Simulation summary

We ran r²SCAN on SrHg2 (001) (space group Imma) (top layer 2 Hg, then Sr) and found that its specific surface energy is 0.74 J/m^2.
We ran HSE on V_O in LaZnPO (space group P4/nmm) (remark: further charges may be stable) and found that its (+2/+1) thermodynamic transition level above the valence band edge is 0.89 eV and its (+2/+1) thermodynamic transition level below the conduction band edge is 0.55 eV.
When a dilute Te solute in α′-FeCo is calculated with r²SCAN (remark: it replaces Fe), the dissolution energy at saturation is 1.89 eV and the volume change ΔV is 8.9 Å³ per solute atom.
When zinc-blende Ge0.5Si0.5 (100) (top layer Si, then Ge, from the bulk band edges) is calculated with r²SCAN, the E_vac − E_VBM is 4.97 eV.
When a random alloy of InTaxNb1−xO4 (x = 0.9) (space group P2/c) is calculated with r²SCAN, the mean nearest-neighbor Ta–O bond distance is 2.00 angstrom and the mean nearest-neighbor Nb–O bond distance is 2.01 angstrom.
When the (100) surface of BaBi2O5 (space group Cmcm) (ending in BaBi2O5 over BaBi2O5) is calculated with r²SCAN, the outward displacement of the outermost Ba atoms relative to the slab centre is -0.13 angstrom, the outward displacement of the outermost Bi atoms relative to the slab centre is -0.09 angstrom and the outward displacement of the outermost O atoms relative to the slab centre is -0.06 angstrom.
We ran PBE0 on the (Al_Zr + Y_Zr) complex in ordered Hf0.5Zr0.5O2 (space group Pc) (ordered alloy structure) (remark: the host may rearrange around Al_Zr–Y_Zr(+1)) and found that its (+1/0) thermodynamic transition level above the valence band edge is 0.90 eV.
We ran HSE on Ni_Hf in Hf2TeS6 (space group C2/m) and found that its (0/-1) thermodynamic transition level above the valence band edge is 0.29 eV, its (0/-1) thermodynamic transition level below the conduction band edge is 1.46 eV, its (-1/-2) thermodynamic transition level above the valence band edge is 0.54 eV and its (-1/-2) thermodynamic transition level below the conduction band edge is 1.21 eV.
When S_O in C18H12Lu2O14 (space group P-1) (lattice site 2i, frac. coords [0.25, 0.99, 0.61]) is calculated with HSE, the (+1/0) thermodynamic transition level above the valence band edge is 0.72 eV and the (+1/0) thermodynamic transition level below the conduction band edge is 3.60 eV.
We ran r²SCAN with HSE06 band edges on Sn_Bi in BiScO3 (space group R3c) and found that its (+1/-1) thermodynamic transition level above the valence band edge is 2.49 eV and its (+1/-1) thermodynamic transition level below the conduction band edge is 1.80 eV.
When the (100) surface of K2Mo2O7 (space group P-1) (ending in O over O and O, from the bulk band edges) is calculated with r²SCAN, the CBM depth below vacuum is 3.73 eV.
We ran HSE on the (F_O + V_Si) complex in sinoite (Si2N2O) and found that its net spin magnetic moment ms at defect charge -1 is 2 μ_B and its net spin magnetic moment ms at defect charge -2 is 1 μ_B.